DFT results

Ru(acac)(CO)* → Ru(CO)* + acac* on Ru(10-15), acac: acetylacetonate
functional: rev-vdW-DF2
remark: the barrier may be too low, as DFT didn't follow the whole path
stretched Ru-O bond length in the TS geometry (bond breaking): 2.80 angstrom
magnitude of the imaginary vibrational wavenumber at the saddle point, slab kept rigid: 60 1/cm
net atomic Bader charges summed over the adsorbate in the transition state: -1.08 e
ZPE difference between transition state and initial state: -0.01 eV